{"formula": "zinc-blende GaSb", "sg": "F4̄3m", "xc": "an eight-band fit to r2SCAN with spin-orbit coupling", "effective Kane energy in the fit to r2SCAN's bands [eV]": 18.30, "mass of the lowest empty band at Γ in the fit to r2SCAN's bands [m₀]": 0.021, "heavy holes' mass along [100] in the fit to r2SCAN's bands [m₀]": 0.24}